Computed values

HSE06 on r2SCAN geometries predicts that an O atom (bonded to 1 In, 1 Ga and 1 Zn; to 2 In, 1 Ga and 1 Zn without the defect; 2.37 Å from the defect) at interstitial H (charge -1; as a hydroxyl; nearest metals In at 2.5 Å, Zn at 2.5 Å, In at 2.8 Å, Ga at 2.9 Å and In at 3.0 Å) in low-density a-InGaZnO4 (ρ = 4.75 g/cm³) (remark: such values missed their lab check; a learned potential made the glass; metals trap two of the electrons, and in HSE06 such forms are almost never as stable as charge +1) has an electric quadrupole coupling constant C_Q of the O-17 nucleus of 5.27 MHz.